DFT results

According to LAK on r2SCAN geometries, a Ga atom (bonded to 4 O; 3.32 Å from the defect) at an O vacancy holding two H (charge +2; as one H on metal and a hydroxyl; the missing O was bonded to 1 Ga and 2 Zn; nearest metals Ga at 1.8 Å, Zn at 2.5 Å, Zn at 2.8 Å, In at 3.1 Å and Ga at 3.7 Å) in low-density amorphous InGaZnO4 (4.75 g/cm³) (remark: such values missed their lab check; a learned potential made the glass) has a C_Q(⁷¹Ga) of 20.3 MHz.

According to r2SCAN, a Ga atom (bonded to 4 O at 1.82 to 1.90 Å) in Ga2O3 in the amorphous phase (defect-free, quenched sample 2) (remark: such values missed their lab check; a learned potential made the glass; the sign means little, as η is near 1) has a C_Q(⁷¹Ga) of -8.7 MHz and an asymmetry parameter of the nuclear quadrupole interaction of 0.91.

According to r2SCAN, a Ga atom (bonded to 4 O; 4.00 Å from the defect) at an O vacancy holding two H (charge 0; as two H on metals; the missing O was bonded to 2 Ga and 1 Zn; nearest metals Ga at 1.9 Å, Ga at 2.0 Å, Zn at 2.2 Å, Ga at 3.1 Å and Ga at 3.2 Å) in amorphous indium gallium zinc oxide with an atomic ratio of In:Ga:Zn = 1:3:2 (remark: such values missed their lab check; a learned potential made the glass) has a C_Q(⁷¹Ga) of -13.3 MHz and an asymmetry parameter of the nuclear quadrupole interaction of 0.82.

At the LAK on r2SCAN geometries level, a Ga atom (bonded to 4 O; to 5 O without the defect; 2.49 Å from the defect) at an O vacancy (charge 0; the missing O was bonded to 1 In, 2 Ga and 1 Zn; nearest metals Ga at 1.6 Å, In at 1.7 Å, Ga at 2.5 Å, Zn at 2.6 Å and In at 3.8 Å) in amorphous indium gallium zinc oxide with an atomic ratio of In:Ga:Zn = 1:2:1 (remark: such values missed their lab check; a learned potential made the glass) shows a C_Q(⁷¹Ga) of -23.2 MHz.